DFT results

Compound  Symmetry  Case  Method  Remark  Log10 of the equilibrium pairing constant (the pairs' concentration over the product of the lone atoms', all per host atom, in dilute solution at 100 °C)  Log10 of the equilibrium pairing constant (the pairs' concentration over the product of the lone atoms', all per host atom, in dilute solution at 400 °C)
Mo  Im-3m  defect pair formed by two off-centre F-on-Mo substitutionals, periodic simulation cell of 108 sites  RPBE on rescaled r2SCAN geometries  not checked against measurements; may include binding to the vacancy beside F; the two sharing one site, which wasn't tried, may be lower; the interaction reaches far, so further shells and periodic images may matter; only an order of magnitude, with no vibrational entropy  26.1  14.2